crystal & space group & system & functional & result \\
\hline
La$_3$CuO$_2$S$_3$ & Pnma, #62 & using the r²SCAN-relaxed structure & G0W0@r2SCAN & calculated energy gap 2.06 eV \\
Sr2RhIr & Amm2 & 193Ir Mössbauer spectrum & r²SCAN & ΔE$_Q$(Ir) 0.85 mm/s; electric field gradient V$_{zz}$ at Ir 4.95 ×10²¹ V/m²; η of the EFG at Ir 0.87 \\